Calculated properties

Compound & Symmetry & System & Theory & Remark & Result \\
\hline
surface dissociation step CH3C(CH)N* + * → CH3C(C)N* + H* on Al/Ni-terminated NiAl(110) & - & - & rev-vdW-DF2 & - & r(C···H) of the scissile bond in the transition structure 1.69 Å; rigid-slab imaginary frequency at the first-order saddle point, given as a positive number 729 1/cm; net Bader charge of the adsorbate at the transition state -2.19 e; ZPE correction to the forward barrier -0.14 eV \\
reaction Ru(EtCp)(dmpd)* → Ru(cyclo[C(CHCH3)CHCHCHCH])(dmpd)* + H* on Ru(10-11) & - & dmpd: 2,4-dimethylpentadienyl & harmonic transition-state theory on optB88-vdW//rev-vdW-DF2 & the same calculation in rev-vdW-DF2 missed its lab check on barriers & log10 k$_{fwd}$ (s⁻¹) at 200 °C 8.8; log10 k$_{fwd}$ (s⁻¹) at 300 °C 9.5; log10 k$_{fwd}$ (s⁻¹) at 400 °C 10.0; log10 of the reaction probability per incident gas molecule at 300 °C 0.0 \\
dissociation of adsorbed CCO into adsorbed C2 and O on Rh(111) & - & - & harmonic transition-state theory on optB88-vdW//rev-vdW-DF2 & the same calculation in rev-vdW-DF2 missed its lab check on barriers & log10 k$_{fwd}$ (s⁻¹) at 200 °C -16.8; log10 k$_{fwd}$ (s⁻¹) at 300 °C -11.8; log10 k$_{fwd}$ (s⁻¹) at 400 °C -8.3; log10 k$_b$ (s⁻¹ per site, unit coverages) at 300 °C -2.2 \\
amorphous In-Ga-Zn oxide (In:Ga:Zn = 3:1:2) & - & In atom (bonded to 5 O at 2.06 to 2.23 Å), defect-free, quenched sample 3 & r2SCAN & such values missed their lab check, which had only other elements; a learned potential made the glass & ¹¹⁵In quadrupolar coupling constant C_Q 192 MHz; EFG tensor asymmetry 0.38 \\
diamond cubic Si & Fd-3m & S on Si's site next to interstitial C, charge +1, spin 1/2, about Cs symmetry, nucleus: Si with 4 Si at 2.35 to 2.36 Å, 3.37 Å from the atom with the most spin, mean of 2 alike & r²SCAN on HSE06 geometries & - & spin density integrated over the atom's Voronoi cell 0.032 electrons \\
Al/Co-terminated CoAl(110) with adsorbed COH & - & - & rev-vdW-DF2 & - & smallest bond length between C of the adsorbate and Co of the surface 1.82 Å; smallest bond length between C of the adsorbate and Al of the surface 2.43 Å; C-O bond length of the adsorbed species 1.33 Å; O-H bond length of the adsorbed species 0.98 Å \\
clean TiN(100) & - & reaction [C2H6N]* + Mo(PhEt)2 → [C2H6N]Mo(PhEt)* + PhEt (Mo(PhEt)2 = bis(ethylbenzene)molybdenum) at a full inhibitor layer of bis(dimethylamino)dimethylsilane (bound by SiMe2(NMe2)2 → SiC4H12N* + C2H6N*; 1.1 per nm²), 1.78 nm² surface unit cell, gas-phase pressure of 10 Pa & transition-state theory on optB88-vdW//r²SCAN+rVV10 & not checked against measurements; a structure isn't fully relaxed; from a constrained structure, not a true saddle; the true top may be higher; with estimated vibrations & log10 of the site-normalised net rate (s⁻¹) at 150 °C, parallel reactions not considered -15.6; log10 of the site-normalised net rate (s⁻¹) at 250 °C, parallel reactions not considered -13.0; log10 of the site-normalised net rate (s⁻¹) at 350 °C, parallel reactions not considered -11.2 \\
gaseous Mo(CO)(PMe3) & - & name: carbonyl(trimethylphosphine)molybdenum & ωB97M-V//ωB97X-D3(BJ) & the singlet is spin-contaminated, so the true gap is probably about twice this & S–T gap E$_{singlet}$ − E$_{triplet}$ (without ZPVE) 0.27 eV \\
amorphous Ga2O3 & - & O atom (bonded to 4 Ga; 3.38 Å from the defect) at interstitial H (charge -1; as a hydroxyl; nearest metals Ga at 2.4 Å, Ga at 2.6 Å, Ga at 2.7 Å, Ga at 2.8 Å and Ga at 2.9 Å) & LAK on r²SCAN geometries & such values missed their lab check; a learned potential made the glass; metals trap two of the electrons, and in HSE06 such forms are almost never as stable as charge +1; includes a lasting rearrangement of the glass; the sign means little, as η is near 1 & C_Q (e²qQ/h) of ¹⁷O -1.05 MHz \\
bixbyite In2O3 & Ia-3 & N on O's site next to Si on In's site, charge +3, spin 1/2, on the In site with 6 O at a mean 2.19 Å, about C1 symmetry, nucleus: Si with 4 O at 1.73 to 1.82 Å and 1 N at 1.79 Å, part of the defect, 1.79 Å from the atom with the most spin & r²SCAN on HSE06 geometries & - & spin density integrated over the atom's Voronoi cell -0.002 electrons \\
elementary step MoO(C$_2$H$_5$)Cl$_2$* + * → MoOCl$_2$* + C$_2$H$_5$* on Mo(110) & - & - & RPBE//rev-vdW-DF2 & this method puts whole depositions too far uphill & energy change of the surface reaction, each species adsorbed on its own -0.35 eV \\
interstitial O in a stack of amorphous Al2O3 between W(110) electrodes with 6.2 more O per nm² & - & 3.3 Å inside the electrode from interface 1, 8.8×10¹³ per cm² & HSE06 & one site in one model; not checked against measurements & E^f at E$_F$ of the metal electrode, vs. O$_2$ molecules 0.76 eV \\
an adlayer of atomic I on Sc/Si-terminated ScSi(010) (axes c < a < b) & - & 1.16 nm² cell & rev-vdW-DF2 & not checked against measurements; the program warned about an electronic state & average formation energy per adsorbate at a coverage of 6.0 nm⁻², relative to gas-phase I2 -2.31 eV; average formation energy per adsorbate at a coverage of 6.9 nm⁻², relative to gas-phase I2 -2.20 eV \\
Ruddlesden-Popper Sr3Zr2O7 & - & (001) film at +2% biaxial strain, space group Cmc21 & r²SCAN+rVV10 & not checked against measurements & average Sr bond length 2.633 Å; min. Sr bond length 2.415 Å; effective number of nearest neighbors around Sr 6.7; greatest distance of any Sr atom from its ideal site 0.23 Å; average Zr bond length 2.110 Å; min. Zr bond length 2.068 Å \\
cleavage of hydrogen from surface-bound CH$_2$CHCH, with CHCHCH and H both staying adsorbed, on tetragonal WSi$_2$(112) terminated by silicon & - & - & harmonic transition-state theory on optB88-vdW//rev-vdW-DF2 & the same calculation in rev-vdW-DF2 missed its lab check on barriers & log10 k$_{fwd}$ (s⁻¹) at 200 °C -0.9; log10 k$_{fwd}$ (s⁻¹) at 300 °C 1.6; log10 k$_{fwd}$ (s⁻¹) at 400 °C 3.3; log10 k$_b$ (s⁻¹ per site, unit coverages) at 300 °C 1.4 \\
zinc-blende GeSi & #216 & silicon vacancy, an ordered alloy, charge -1, spin 3/2, about Td symmetry, nucleus: Si with 4 Ge at 2.40 to 2.41 Å, 4.76 Å from the atom with the most spin, mean of 12 alike & r²SCAN on HSE06 geometries & - & spin density integrated over the atom's Voronoi cell -0.001 electrons \\
boron-doped wurtzite GaN (20.8% of cation sites) & - & unstressed, one Ga$_{38}$B$_{10}$N$_{48}$ SQS, +P to −P along the lowest unconstrained path located, 48 f.u. switched & r²SCAN+rVV10 & - & transition-state cell volume normalized per cation site 20.58 Å3; transition-state c/a ratio 1.669; theoretical bandgap energy (at the transition state) 2.71 eV \\
amorphous Ta$_2$O$_5$ with 4.7 OH/nm² & - & reaction [C2H3O2]H* + Hf(NMe2)4 → [C2H3O2]Hf(NMe2)3* + HNMe2 (Hf(NMe2)4 = tetrakis(dimethylamido)hafnium) at a full inhibitor layer of acetic acid (bound by AcOH + OH* → C2H3O2* + H2O; 3.9 per nm²), less one molecule per cell,, 1.27 nm² surface unit cell, gas-phase pressure of 10 Pa & transition-state theory on r²SCAN+rVV10 & not checked against measurements; one patch of a glass that a learned potential made; the slab has a lower form; with estimated vibrations & log10 of the pre-exponential factor for the reaction from the adsorbed state in s⁻¹ at 250 °C 13.1; log10[k(250 °C)/s⁻¹] for the adsorbed precursor state reacting 10.1 \\
amorphous SiO2 with 4.1 OH per nm² & - & band of the C-C stretch of CH3 bonded to C (mixed with the N-C stretch of CH3 bonded to N; one mode per cell) at the reacting site before the step O-H* + O-Hf(NEtMe)3* → (O)2Hf(NEtMe)2* + HNEtMe (earlier: Hf(NEtMe)4 binds at O-H and loses NEtMe as HNEtMe), 1.5 nm² cell & PBEsol & one small patch, and a learned potential made the glass & ⟨d⟩ of the stretching bonds 1.515 Å \\
a Si dangling bond (backed by one Ge, one O and one Si) near the interface of HfO2/SiO2 on Si0.5Ge0.5(001) strained to Si & - & 0.4 Å into the Si0.5Ge0.5 from interface 4, the lower (001) face of Si0.5Ge0.5 against SiO2, total charge +1, reaction: Si-H + H on an anion → bare Si + H2 & r2SCAN & one path at one site in one model; the same calculation in HSE06 missed its lab check & energy of the transition state measured from the separated neutral dangling bond, H$_2$ gas molecule and hole at the top of the Si$_{0.5}$Ge$_{0.5}$ valence band 0.91 eV; final-state energy relative to the isolated neutral dangling bond, gas-phase H$_2$ and a hole at the Si$_{0.5}$Ge$_{0.5}$ VBM 0.19 eV \\
Σ59 (7-13)[11-2] symmetric tilt grain boundary in CsCl-type RuAl & - & - & r2SCAN & may depend on the cell's size & largest interstitial site radius, taken to the nearest atomic centre rather than the atom's surface 2.20 Å \\
CsCl-type RuAl(110) on both sides of 3 atomic planes of Ta-terminated rock-salt TaN(111) & - & stacking sequence from the bottom, 8:12:8 surface-cell match, coherency strain at most 3%, relative azimuthal rotation of close-packed rows between neighbours 7° then 7° & r2SCAN & an idealized interface & interlayer distance between TaN and the upper RuAl 2.27 Å; d$_{min}$(N-Al) between the TaN and the top RuAl 3.70 Å; d$_{min}$(N-Ru) between the TaN and the top RuAl 3.54 Å; d$_{min}$(Ta-Al) between the TaN and the top RuAl 2.76 Å; d$_{min}$(Ta-Ru) between the TaN and the top RuAl 2.48 Å \\
substrate-free Hf$_{0.5}$Zr$_{0.5}$O$_2$ film with a thickness of 8 cation layers, cut parallel to the (001) plane of the polar Pca21 crystal & - & polar axis along c, alternating Hf and Zr planes, 1 OH⁻ adsorbed on the positive surface and 1 H⁺ on the negative surface per 26 Å² cell & r²SCAN+rVV10 & not checked against measurements & layer-resolved ECoN, cation layer 7 from the positive (P+) polar surface 6.7; layer-resolved ECoN, cation layer 8 from the positive (P+) polar surface 5.7 \\
amorphous gallium-zinc oxide (1:2 Ga:Zn) & - & O atom (neighbours Ga at 1.78 Å (which has 3 O), Zn at 1.93 Å (4 O), Zn at 1.99 Å (4 O); 2.95 Å from the defect) at an O vacancy (charge +1; the missing O was bonded to 2 Ga and 1 Zn; nearest metals Ga at 1.7 Å, Ga at 1.7 Å, Zn at 2.2 Å, Zn at 2.7 Å and Zn at 3.6 Å) & r2SCAN & not checked against measurements; a learned potential made the glass; this form is never the stable one in HSE06 & Fermi contact coupling A$_{iso}$ of ¹⁷O -20.5 MHz; ¹⁷O HFC tensor principal value of least magnitude -8.4 MHz; intermediate-magnitude principal value of the ¹⁷O hyperfine tensor -8.8 MHz; ¹⁷O HFC tensor principal value of greatest magnitude -44.3 MHz \\